Cd₂HgTe₃ in Pmn2₁; DFT-HSE06; calculated energy gap: 0.85 eV
CdHg₂Se₃ in Cc, Sb substituting for Cd (SbCd), doped with 25% antimony; WC; calculated widest DOS gap near the Fermi level EF: 0.206 eV; calculated gap between the highest occupied and lowest unoccupied levels: 0.000 eV